compound; space group; system; functional; remark; result
wurtzite AlN; P63mc; Si on Al's site next to Y on Al's site, charge +1, atom: N with 1 Si at 1.73 Å, 2 Al at 1.90 to 1.92 Å and 1 Y at 2.20 Å, 1.7 Å from the defect; r²SCAN; -; "Bader charge of N (ground state) -2.28 e; change in the Bader charge of N (from the perfect crystal) 0.12 e"
In-Ga-O in the amorphous phase (In:Ga at. ratio 2:1); -; "O atom (bonded to 3 In; 2.74 Å from the defect) at an O vacancy holding two H (charge +2; as one H on metal and a hydroxyl; the missing O was bonded to 2 In and 1 Ga; nearest metals Ga at 1.9 Å, In at 2.2 Å, In at 2.2 Å, In at 3.4 Å and In at 3.7 Å)"; HSE06 on r²SCAN geometries; "such values missed their lab check; a learned potential made the glass"; quadrupole coupling C_Q of ¹⁷O 2.78 MHz
shorted MFM stack of ZrN(110)/o-Hf0.5Zr0.5O2(001) (Pca21)/ZrN(110); -; 8 cation monolayers, chemically ordered, rocksalt ZrN epitaxially strained to the ferroelectric, atomically sharp interfaces, monodomain, P referenced to the Fm-3m fluorite phase; PBEsol on r²SCAN+rVV10 geometries; "not checked against measurements; the electrode is strained by up to 6.4%; an electrode reconstructed"; out-of-plane electric field in the film (negative if it opposes the polarization) -1.3 MV/cm
(0001) surface of LaF3; -; ligand transfer F* + B(NMe2)3 → NMe2* + BF(NMe2)2, which hands NMe2 to a top La atom (originally bonded to 9 F), A = 1.33 nm² per surface cell; r²SCAN+rVV10; other bonds change too; "zero-point correction to the activation barrier (from the adsorbed state) -0.05 eV; zero-point correction to the transition-state energy (relative to the separated reactants) -0.04 eV; zero-point correction to the reaction energy (from the separated reactants to the separated products) -0.03 eV"
amorphous InGaZnO4 with 6.9 OH per nm²; -; "Cl atom (in ClHInO; bonded to In; accepting an H bond from O) of the adsorbed product of the step O-InCl2* + H2O → O-InCl(OH)* + HCl (earlier: InCl3 monomer binds at O-H and loses Cl as HCl), coverage 0.86 per nm²"; r²SCAN ΔSCF on r²SCAN+rVV10 geometries; "not checked against measurements; one small patch, and a learned potential made the glass; the surface is metastable, as it has a lower form; the product may have lower forms"; "core-level Cl 2p3/2 binding-energy shift (relative to Cl bonded to In in gaseous InCl3) -2.40 eV; initial-state part of the Cl 2p3/2 shift (relative to Cl bonded to In in gaseous InCl3) -1.34 eV; final-state (screening) part of the Cl 2p3/2 shift (relative to Cl bonded to In in gaseous InCl3) -1.06 eV"
HfO2; Pca21; La on Hf's site next to a vacancy of O, charge 0, spin 1/2, on the O site with 3 Hf at a mean 2.10 Å, about C1 symmetry, nucleus: O with 3 Hf at 2.03 to 2.24 Å, 4.01 Å from the atom with the most spin; HSE; the electron may be partly the host's own; net p spin on the atom (in its PAW sphere) 0.007 electrons
α-cristobalite SiO2(101) with 4.9 NH2 per nm²; -; "etch step (*O)SiF3 + Cl2(g) → *OCl + SiClF3(g) (Cl2 breaking the last Si-O back bond; once the site has reacted with 2 HF), 1.63 nm² cell"; HSE06-D3(BJ)//r²SCAN+rVV10; the surface is metastable, as it has a lower form; lowest unoccupied level of the slab (after the step, with any gaseous product gone, relative to vacuum) -1.74 eV
Ga-Zn-O in the amorphous phase (Ga:Zn at. ratio 2:1); -; "O atom (neighbours Ga at 1.84 Å (which has 4 O), Ga at 1.95 Å (3 O), Zn at 2.03 Å (4 O), Zn at 2.38 Å (5 O); 3.26 Å from the defect) at an O vacancy (charge 0; the missing O was bonded to 2 Ga and 1 Zn; nearest metals Ga at 1.5 Å, Ga at 1.5 Å, Zn at 2.3 Å, Ga at 2.9 Å and Ga at 3.3 Å)"; HSE06 ΔSCF on r²SCAN geometries; "not checked against measurements; a learned potential made the glass"; core-level O 1s binding-energy shift (relative to its element's mean in the defect-free film) -0.14 eV
In-Ga-Zn oxide (amorphous, 10:1:1 metal atomic ratio); -; "O atom (bonded to 2 In and 2 Zn; 3.53 Å from the defect) at an O vacancy with one H 2.1 Å away (charge -1; as H on metal; the missing O was bonded to 3 In and 1 Zn; the metals nearest to the vacant site are In at 1.6 Å, In at 1.8 Å, Zn at 2.4 Å, In at 2.8 Å and In at 3.5 Å)"; r²SCAN; "not checked against measurements; a learned potential made the glass; it may ionize in a larger cell; metals trap two of the electrons, and in HSE06 such forms are almost never as stable as charge +1; without the cell's charged background, about 0.2 eV higher per unit of positive charge; with the core hole its sign may differ"; "initial-state O 1s binding-energy shift (relative to its element's mean in the defect-free film) 0.03 eV; initial-state O 1s binding-energy shift (relative to the same atom without the defect) 0.05 eV"
Si at the Σ5 (210)[001] symmetric tilt grain boundary in fcc Al; -; 1.12 solute atoms per nm²; GGA-PBEsol; the same calculation in r2SCAN missed its lab check; segregation energy from its most stable site in bulk Al (negative if bound) (most stable site) -0.26 eV
an extra Co atom in amorphous Ge2As3Se5; -; charge 0, mean over cells; r²SCAN; "a learned potential made the glass; charge or spin leaves the guest in some cells; an electronic state is unsure"; "Bader charge of Co (at the transition state of migration) 0.49 e; net spin moment (at the transition state of migration) 2 μB; distance from Co to its nearest atom (at the transition state of migration) 2.33 Å; strain energy of the glass (at the transition state of migration) 1.30 eV"
In-Ga-Zn oxide (amorphous, 2:1:1 metal atomic ratio); -; "O atom (bonded to 4 In; 3.65 Å from the defect) at interstitial H (charge -1; as a hydroxyl; nearest metals Zn at 2.6 Å, In at 2.7 Å, In at 3.0 Å, In at 3.1 Å and In at 3.1 Å)"; r²SCAN; "not checked against measurements; a learned potential made the glass; metals trap two of the electrons, and in HSE06 such forms are almost never as stable as charge +1; includes a lasting rearrangement of the glass; without the cell's charged background, about 0.2 eV higher per unit of positive charge; with the core hole its sign may differ"; "initial-state O 1s binding-energy shift (relative to its element's mean in the defect-free film) 0.03 eV; initial-state O 1s binding-energy shift (relative to the same atom without the defect) -0.01 eV"
In-Ga-O in the amorphous phase (In:Ga at. ratio 1:1); -; Ga atom (bonded to 4 O at 1.80 to 1.94 Å), no defects, quench #5; r²SCAN; "such values missed their lab check; a learned potential made the glass"; "quadrupole coupling C_Q of ⁷¹Ga -27.8 MHz; field-gradient asymmetry η 0.83"
In-Ga-Zn oxide (amorphous, 5:1:6 metal atomic ratio); -; Zn atom (bonded to 3 O at 1.86 to 1.93 Å), no defects, quench #5; r²SCAN; "such values missed their lab check; a learned potential made the glass"; "quadrupole coupling C_Q of ⁶⁷Zn 49.5 MHz; field-gradient asymmetry η 0.35"
diamond-cubic Ge; -; substitutional carbon impurity adjacent to a substitutional sulfur impurity, at the measured lattice, charge +1, spin 1/2, about C3v symmetry, nucleus: Ge with 4 Ge at 2.45 Å, 5.76 Å from the atom with the most spin, mean of 3 alike; DD-PBE0 on HSE06 geometries; -; net spin on the atom (in its Voronoi cell) 0.015 electrons
HfO2/SiO2 on Si(001); -; "O vacancy (charge +2; 4.5 Å into the amorphous HfO2 from the SiO2/HfO2 interface nearest the channel's upper face; nearest its centre are O at 1.8 Å, O at 2.0 Å and O at 2.1 Å) in a stack"; PBEsol on HSE06 geometries; "atoms' shifts narrowly missed their lab check; one small model of the interface; includes a wider rearrangement of the stack"; "initial-state O 1s binding-energy shift caused by the defect (one atom 2.8 Å from the defect's centre) 0.31 eV; initial-state O 1s binding-energy shift caused by the defect (one atom 2.9 Å from the defect's centre, the lower in value of 2 sorts there) 0.03 eV; initial-state O 1s binding-energy shift caused by the defect (one atom 2.9 Å from the defect's centre, the higher in value of 2 sorts there) 0.09 eV; initial-state O 1s binding-energy shift caused by the defect (one atom 3.1 Å from the defect's centre) -0.24 eV; initial-state O 1s binding-energy shift caused by the defect (one atom 3.2 Å from the defect's centre) 0.34 eV; initial-state O 1s binding-energy shift caused by the defect (mean over 2 atoms 3.8 Å from the defect's centre) 0.02 eV"